a-SiO2 (4.1 OH/nm²), tetrakis(dimethylamido)hafnium adsorbed on a full inhibitor layer of trimethoxy(phenyl)silane (bound by SiPh(OMe)3 + H* → SiC8H11O2* + CH4O; 2.1 per nm²), 1.45 nm² supercell, gas pressure 10 Pa by transition-state theory on HSE06-D3(BJ)//r2SCAN+rVV10 (remark: not checked against measurements; one patch of a glass that a learned potential made; the slab has a lower form; with estimated vibrations) => log10(equilibrium coverage) of the molecularly adsorbed species at 250 °C, as a fraction of sites and with reactions neglected -7.4